compound; space group; functional; remark; average electron effective mass [m₀]
BeNa2GeSe4; I-4, no. 82; HLE17; -; 2.33
CdRuBaH6; Cm, no. 8; rev-vdW-DF2; -; 1.03
Rh4S3OCl4; P3m1, no. 156; BEEF-vdW; doubtful: it relaxed to a cell whose proportions differ from the given one's by over 8%; 3.15
KLi2As; R3m; r²SCAN; -; 0.22
TlKGeCl5Br; Imm2, no. 44; rev-vdW-DF2; -; 0.37
CsTlGeCl5Br; Imm2; rSCAN; -; 0.54
Pb3CdS2Se2; R3m; LDA; doubtful; 0.13
AgNaS; Cmme, no. 67; r²SCAN; -; 0.45